Simulation summary

BGa3P3Sb (P3m1) by PBEsol+D3(BJ) → DOS within ~0.2 eV of EF 0.153 states/eV per atom
GaAl3N3As (Cm), under 6 GPa by rVV10 → DOS within ~0.2 eV of EF 0.077 states/eV per atom
HfPt2Au (P4/mmm), keeping the HfPt2Ni lattice by HSE → DOS within ~0.2 eV of EF 0.707 states/eV per atom, mean Fermi velocity ⟨vF⟩ 2.892 10⁵ m/s
TiMo2Ru3 (P4/mmm), keeping the TiTa2Ru3 lattice by r²SCAN → DOS within ~0.2 eV of EF 1.144 states/eV per atom
TaNbCrRu (P4mm) by r2SCAN+rVV10 → DOS within ~0.2 eV of EF 0.338 states/eV per atom, mean Fermi velocity ⟨vF⟩ 4.215 10⁵ m/s
Cu4Si (I4/m), +0.75% uniaxial strain along [001] by r2SCAN+rVV10 → DOS within ~0.2 eV of EF 0.248 states/eV per atom, E_strain 0.250 meV atom⁻¹, σ_uniaxial (tensile > 0) 0.867 GPa
LiZrCu4 (F-43m), [110], [001] shear strain component = +4.5% by HSE → DOS within ~0.2 eV of EF 0.453 states/eV per atom, E_strain 5.866 meV atom⁻¹, τ_shear 2.850 GPa
CeFeGe3 (I4mm) by rSCAN (remark: doubtful: the average over energy may be far from the value at the Fermi level itself, and can even change the other way) → DOS within ~0.2 eV of EF 0.907 states/eV per atom
TaNbAsP (Pmm2) by HSE12s → DOS within ~0.2 eV of EF 0.086 states/eV per atom
Ti3NbN4 (I4/mmm) by rVV10 → DOS within ~0.2 eV of EF 0.453 states/eV per atom
Sn3ZnSe4 (Amm2), keeping the Cd3ZnSe4 lattice by r²SCAN → DOS within ~0.2 eV of EF 0.195 states/eV per atom
Zr2N2Te (P63/mmc), under 15 GPa by revTPSS → DOS within ~0.2 eV of EF 0.083 states/eV per atom
Sc2PdSi2 (P4/mbm) by SCAN → DOS within ~0.2 eV of EF 0.472 states/eV per atom
Ge2Sn5Si (Cmm2), +3% biaxial strain in the (001) plane by r²SCAN → DOS within ~0.2 eV of EF 0.100 states/eV per atom, E_strain 13.61 meV atom⁻¹, average in-plane stress (tensile positive) 2.263 GPa
Pd2GeSi (Pmc21) by HSE → DOS within ~0.2 eV of EF 0.234 states/eV per atom
Ti2NAs (R3m) by vdW-DF3-opt1 → DOS within ~0.2 eV of EF 0.222 states/eV per atom, mean Fermi velocity ⟨vF⟩ 3.648 10⁵ m/s
scandium monogermanide (Cmcm), (001) plane strained biaxially by +1.6%, remaining dimensions unchanged by r²SCAN → DOS within ~0.2 eV of EF 0.474 states/eV per atom, mean Fermi velocity ⟨vF⟩ 4.734 10⁵ m/s, E_strain 7.101 meV atom⁻¹, average in-plane stress (tensile positive) 3.520 GPa
Zr2TiAu (P4/mmm), (100) plane strained biaxially by +1.6%, remaining dimensions unchanged by HSE → DOS within ~0.2 eV of EF 0.621 states/eV per atom, mean Fermi velocity ⟨vF⟩ 2.966 10⁵ m/s, E_strain 8.655 meV atom⁻¹, average in-plane stress (tensile positive) 4.175 GPa
YAlGa (P-6m2), keeping the YAlSi lattice by LDA → DOS within ~0.2 eV of EF 0.506 states/eV per atom, mean Fermi velocity ⟨vF⟩ 5.339 10⁵ m/s
HfMoZn4 (F-43m) by rMS-RPBEl → DOS within ~0.2 eV of EF 0.488 states/eV per atom
Y2Au2Zn (Cmmm) by r²SCAN → DOS within ~0.2 eV of EF 0.708 states/eV per atom
PdNi2Ga (P4/mmm), biaxial ε∥ = +0.8%, (110) plane by HSEsol → DOS within ~0.2 eV of EF 0.242 states/eV per atom, electron spin polarization in an energy window around EF -8.16 %, maximum site-projected spin moment 0.707 μB, E_strain 0.256 meV atom⁻¹, average in-plane stress (tensile positive) 3.988 GPa
Ti2Ni2Ga (Cmmm) by GGA-PBEsol → DOS within ~0.2 eV of EF 0.938 states/eV per atom, VRH shear modulus G 49.85 GPa, VRH Young's modulus 133.0 GPa, unscreened plasma energy averaged over polarisation directions 4.135 eV, ρ0λ averaged over transport directions 9.205 10⁻¹⁶ Ω m², νH 0.334
L12 MnPt3, biaxial ε∥ = +1.6%, (110) plane by WC → DOS within ~0.2 eV of EF 0.829 states/eV per atom, mean Fermi velocity ⟨vF⟩ 4.007 10⁵ m/s, electron spin polarization in an energy window around EF 23.09 %, maximum site-projected spin moment 3.808 μB [experiment: unstrained MnPt3 (Cu3Au type, Pm-3m): ordered moment = 3.64 μB (for Mn, ordered state)]
Au3AgCu2 (P4/mmm), keeping the Pd3AgCu2 lattice by HSE → DOS within ~0.2 eV of EF 0.231 states/eV per atom
WRu3Al2 (P4/mmm), biaxial ε∥ = -2%, (100) plane by HSE → DOS within ~0.2 eV of EF 0.287 states/eV per atom, average in-plane stress (tensile positive) -8.430 GPa
FeCo3Ga4 (P4/mmm) by HISS (remark: doubtful) → DOS within ~0.2 eV of EF 0.201 states/eV per atom, electron spin polarization in an energy window around EF -18.04 %
ThSi2-type yttrium disilicide, +1.5% axial strain in the [100] direction by LDA → DOS within ~0.2 eV of EF 0.449 states/eV per atom
Cu5S2SeTe2 (R3m) by rMS-RPBEl → DOS within ~0.2 eV of EF 0.743 states/eV per atom
NiMgGa (Amm2) by GGA-PBEsol → DOS within ~0.2 eV of EF 0.463 states/eV per atom, VRH shear modulus G 42.82 GPa, VRH Young's modulus 110.4 GPa, νH 0.289, longitudinal sound velocity vl (polycrystalline) 5.242 km/s, polycrystalline shear wave velocity 2.857 km/s
B2 NiAl (Pm-3m), +4.5% shear strain between [110] and [001] by MS-PBEl → DOS within ~0.2 eV of EF 0.412 states/eV per atom, mean Fermi velocity ⟨vF⟩ 7.097 10⁵ m/s, E_strain 10.43 meV atom⁻¹, τ_shear 6.150 GPa
NaBaTi2O6 (P4/mmm) by GGA-PBEsol → DOS within ~0.2 eV of EF 0.506 states/eV per atom, VRH shear modulus G 99.11 GPa, VRH Young's modulus 248.7 GPa, elastic stiffness c11 299.9 GPa, elastic stiffness c12 118.2 GPa, elastic stiffness c13 90.96 GPa